Calculated properties

| crystal | space group | case | method | remark | result |
|---|---|---|---|---|---|
| trigonal tantalum disilicide | P3_212, No. 153 | Mg dopant on a Si site, 1-in-18 replacement | MN15-L | - | density of states within about 0.4 eV of the Fermi energy 0.267 states/eV per atom |
| Ba2SrZn | - | (110) film, about 8 Å thick, with La for the outermost Ba | optB88-vdW | - | vacuum work function 1.85 eV |
| Sc3In2GaN6 | P-3m1 | O substituting for N (next to 3 Ga and 3 In), 1 in 18 | HSE06 | doubtful: it includes the strain energy of another functional's geometry | ΔE_sub -2.34 eV |
| (110)-oriented monoclinic Pt5B2 surface | C2/c, No. 15 | 9.0-Å-thick slab | r2SCAN | - | mean nearest-neighbour (NN) spacing 2.092 Å; film thickness t from the outermost nuclear positions 7.534 Å; smallest interatomic separation 2.015 Å |
| (100)-oriented tetragonal PrMn2Ge2 surface | I4/mmm, No. 139 | 3.9-Å-thick slab | PBEsol+SOC | - | vacuum work function 4.05 eV |
| orthorhombic CoSeBr | Pmmn, No. 59 | sheet, 1L | r2SCAN+rVV10 | - | magnetic moment per atom 0.03 μB/atom |
| orthorhombic Rh3Pt4 | Fmmm, No. 69 | - | LDA | - | density of states within about 0.4 eV of the Fermi energy 1.534 states/eV per atom |
| LaPd6In | P4/mmm | neutral Pd vacancy (next to 2 In, 2 La and 8 Pd), 32-atom cell | HSE06 | - | theoretical energy gap between occupied and unoccupied states 0.000 eV |
| (001)-oriented tetragonal Ni2Cu surface | I4_1/amd, No. 141 | 20.9-Å-thick slab | PBEsol | - | theoretical VBM–CBM gap 0.00 eV |
| orthorhombic Pd13Au3 | Amm2, No. 38 | Ni dopant on a Pd site (site 1 of 7), 1-in-26 replacement | r2SCAN | - | lattice constant a 7.889 Å; b-axis length 7.859 Å; unit-cell edge length c 7.908 Å; mean distance between the dopant and its 12 nearest neighbours 2.740 Å; per-atom volume change ΔV/V0 -0.592 % |
| D0c Pt3Al | - | Co dopant on an Al site, 1-in-8 replacement | HSE06 | doubtful | total spin magnetic moment of the cell 3.903 μB |
| (100)-oriented tetragonal CaRuRhAs2 surface | I-4m2, No. 119 | 4.1-Å-thick slab | LDA | doubtful | density of states within about 0.2 eV of the Fermi energy 0.727 states/eV per atom |